First-principles data

Within DFT-r2SCAN, the recoil ejection of HfF from the surface of monoclinic HfO2(-111) with a hydroxylated surface of 2.3 μ1-OH and 2.3 bridging OH per nm², in which 3.1 OH per nm² were replaced by F (outward normal kick, whole HfF moiety, anchored by 5 Hf-O and 1 Hf-F bonds, Hf 1.85 Å below the highest atom, 1.31 nm² cell, 0 K) is found to have a mean Hf–O anchoring bond length, pre-kick of 2.20 Å, a r(Hf–F) of the bond to the substrate prior to the kick of 2.18 Å, a d(Hf-F) within the group, prior to the kick of 1.91 Å, an initial net Bader charge of the group of 2.01 e, a Bader charge on the kicked Hf atom before the kick of 2.70 e and a mean partial charge from Bader analysis on the fluorine attached to it before momentum transfer of -0.74 e. Within RPBE//rev-vdW-DF2, HCO on Ru(0001) with 1.3 cod nm⁻² preadsorbed (1.59 nm² cell, cod: 1,5-cyclooctadiene) (remark: the same calculation in rev-vdW-DF2 missed its lab check on clean surfaces; an adsorbed state may be short-lived; the clean surface's cell may differ in width) is found to have an E_ads − E_ads(clean surface), positive if weaker of 0.05 eV. A Cl–B defect pair (Cl_C–B_C) in 4H-SiC (space group P63mc, #186) (4H polytype, charge +1, spin 1/2, on the hexagonal site of C and the quasi-cubic site of C, about Cs symmetry, nucleus: Si with 3 C at 1.83 to 1.84 Å, 1 Cl at 2.49 Å and 3 Si at 2.61 to 2.62 Å, with the most spin) was studied in DFT-HSE06 (remark: the isotropic part lacks core polarization), where its weakest principal silicon-29 hyperfine coupling equals -116 MHz, its ²⁹Si A-tensor principal component of second-largest magnitude equals -117 MHz and its silicon-29 hyperfine interaction along the principal axis of strongest coupling equals -261 MHz. Within RPBE ΔSCF on r2SCAN+rVV10 geometries, a C atom (bonded to H and 2 C; one of 3 alike) of intact adsorbed Pt(MeCp)Me3 on bare (100) face of TiN (surface concentration Γ = 0.86 nm⁻²) (remark: not checked against measurements; partly dissociated, with a bond stretched by over 18%) is found to have a core-level C 1s binding-energy shift (relative to C bonded to H, 2 C and Pt in gaseous Pt(MeCp)Me3, a mean over 3 such atoms, after adding the adsorbate-free surface's work function) of -2.97 eV. Within r2SCAN-D4/SMD//B3LYP-D4, the aqueous cleavage of the Si-O bond of Si(OSi(OH)3)2(OH)-OSi(OH)3 (a cluster model of SiO2) by water (helped by H3PO4) (microsolvated by 3 extra waters, 1 mol/L etchant, associative route, not the most favorable path found) (remark: this method missed its lab check) is found to have a maximum Gibbs energy rise from the reactants or any minimum to a later transition state at 25 °C of 79.3 kJ/mol. Within rev-vdW-DF2//r2SCAN+rVV10, the reaction CoCp(CO)2 → Co(C5H5)(CO)* + CO* (dissociative adsorption) on bare Ta(110) surface (1.23 nm² slab cell) (remark: r2SCAN+rVV10 missed its lab check on barriers; a structure isn't fully relaxed) is found to have a transition-state energy relative to the adsorbed state of 0.37 eV and an apparent activation energy (TS relative to the separated reactants) of -5.41 eV. Within LC-ωPBE-D3(BJ)/SMD//B3LYP-D4 with no outer waters, the aqueous conversion of [Ba(C10H12N2O8)(H2O)2]²⁻ (roughly dodecahedral, singlet, ligand bound by 2 amine N and 4 carboxyl O) to [Ba(C10H12N2O8)(H2O)3]²⁻ (capped square antiprismatic, singlet, ligand bound by 2 amine N and 4 carboxyl O) (balanced by liquid water; ligand, in any protonation state: ethylenediaminetetraacetate) (remark: not checked against measurements) is found to have a standard Gibbs energy difference (products − reactants) at 25 °C of 7.5 kJ/mol. The band of the Ge-Cl stretch of Cl bonded to Ge (one mode per cell) at the reacting site before the step MoO2Cl* → MoO2* + Cl* (earlier: MoO2Cl2 dissociates at its bond to Cl) on clean Ge(100)-p(2×2) with buckled dimers (lateral cell size 1.3 nm²) was studied in r2SCAN+rVV10, where its wave number (harmonic) equals 377 cm⁻¹. O3* → O2* + O* on Ir(211) precovered with 1.8 CH2CHCH2/nm² (simulation cell of 1.09 nm² in the surface plane) was studied in harmonic transition-state theory on rev-vdW-DF2 (remark: this method missed its lab check on clean surfaces' barriers; no saddle, as the path falls straight to the products), where its log10(k_rev/s⁻¹) at 300 °C, per site at unit coverages equals -11.1 and its log10 of the probability of reaction per impinging gas molecule at 300 °C, provided the layer does not block it equals 0.0. Within DD-PBE0 on HSE06 geometries, Ru incorporated on the Al sublattice in α-Al2O3 (space group R-3c, #167) (charge +2, spin 3/2, about C3 symmetry, nucleus: Al with 6 O at 1.80 to 2.06 Å, 2.88 Å from the atom with the most spin, mean of 3 alike) (remark: the isotropic part lacks core polarization) is found to have an isotropic component of the aluminum-27 hyperfine interaction of 4.19 MHz and an axial part b of the aluminum-27 hyperfine interaction (A∥ = A_iso + 2b) of 0.98 MHz. Within harmonic transition-state theory on RPBE//rev-vdW-DF2, the reaction Ti(CH3)2Cp2* → Ti(CH3)Cp2* + CH3* on Si/Ti-terminated Ti5Si3(0001) (remark: the program warned about an electronic state) is found to have a 200 °C forward rate constant, log10(k/s⁻¹) of 0.2, a 300 °C forward rate constant, log10(k/s⁻¹) of 2.3, a 400 °C forward rate constant, log10(k/s⁻¹) of 3.7 and a reactive sticking coefficient at 300 °C (log10) of -14.6. aq. HO2⁻ oxidation of SiF3-SiH3 (Si-Si bond, Si cluster model) (stepwise oxidation mechanism, 3 additional explicit waters, etchant concentration 1 mol/L) was studied in DLPNO-CCSD(T)/CBS//B3LYP-D4 plus ωB97M-V/SMD solvation (remark: this method missed its lab check), where its Gibbs energy of the fourth transition state relative to the separated reactants (Si-O forms, Si-Si breaks, O-O breaks and H transfer, 25 °C) equals -24.9 kJ/mol.